Crystal	Case	Theory	Remark	Result
near-interface Si dangling bond with three O neighbours in SiO2/Si(001) (model 4)	3.8 Å into the amorphous SiO2 from interface 1, total charge 0, reaction: Si• + H2 → Si-H + H	r2SCAN+rVV10	one path at one site in one model; the same calculation in HSE06 missed its lab check	energy of the initial state relative to the neutral dangling bond alone and H2 in the gas 0.01 eV; energy of the transition state relative to the neutral dangling bond alone and H2 in the gas 0.42 eV; energy of the final state relative to the neutral dangling bond alone and H2 in the gas 0.29 eV; reaction energy from separated reactants to separated products 0.37 eV
near-interface dangling-bond defect on a C atom bonded to three Si atoms, in SiO2 on the polar (0001)/(000-1) surfaces of 4H-SiC	0.8 Å into the 4H-SiC from interface 2, the C face, (000-1), of 4H-SiC against SiO2, total charge 0, reaction: C• + H2 → C-H + H	LC-ωPBE	one path at one site in one model; the same calculation in HSE06 missed its lab check	energy of the initial state relative to the neutral dangling bond alone and H2 in the gas 0.44 eV; energy of the transition state relative to the neutral dangling bond alone and H2 in the gas 0.64 eV; reaction energy from separated reactants to separated products -0.02 eV